Computed values

When HoCsSe2 in R-3m is calculated with HSE06, the largest local spin magnetic moment μ_spin is 4.006 μ_B.
We ran LDA on Fe2Mn in Fmmm and found that its DOS near E_F (about ±0.4 eV) is 1.328 states/eV per atom, its spin polarisation near the Fermi level is 36.13 % and its largest local spin magnetic moment μ_spin is 2.085 μ_B.